Simulation summary

| Compound | Symmetry | Theory | Result |
|---|---|---|---|
| Mg2Au4Se5S3 | P1 | PET-OMat-S (machine-learned potential) | Voigt–Reuss–Hill shear modulus 21.93 GPa; Young's modulus (Voigt–Reuss–Hill average) 57.51 GPa; highest Gamma-point phonon wavenumber of the calculated cell 334.5 1/cm; E_mix (ref. MgAu2Se4 and MgAu2S4, both I41/a) 2.212 meV atom⁻¹; Poisson's ratio (Hill) 0.311; longitudinal wave velocity of the polycrystalline aggregate 3.326 km s⁻¹ |
| Ti3Pt2Si | P4/mmm | DFT (LDA) | electronic DOS in a window of about ±0.2 eV centered on the Fermi energy 0.870 states/eV per atom |
| Ca2Ga3Al | Cm | DFT-PBEsol | frequency of the lowest Γ-point optical mode (negative values denote imaginary frequencies) 100.7 1/cm; EPC constant λ 0.331; conduction-electron mean free path at 300 K 8.939 nm |
| B5N4P | I-4 | HSE06+BSE | index of refraction at 589 nm (excitons included) 2.376 |